Computed values

r2SCAN, against HSE06's band edges predicts that substitutional As on the O site (AsO) in Sc₂O₃ (scandium oxide) in R3̄c has a peak of the defect's emission of 2.46 eV and a defect's classical barrier to capture of 1.54 eV.